Calculated properties

GGA-PBEsol gives Hf₆MnAs₂ (#189) a density of electronic states g(E) within roughly 0.2 eV on either side of the Fermi level of 0.821 states/eV per atom, a spin polarization near EF of 7.29 % and a largest local magnetic moment (spin contribution) of 0.811 Bohr magnetons.
HSE predicts that BaCa₂GaO₄F (#140) (-1% biaxial strain parallel to (001)) has a (001) out-of-plane strain of 0.499 %.
rVV10 predicts that C₁₀H₈Cl₂AgI₂N₂ (#2) (-1.2% biaxial strain parallel to (001)) has an average volume per atom of 13.5 Å³/atom.
GGA-PBEsol gives In₂Ga₅ (#166) an E_f of 0.06 eV atom⁻¹.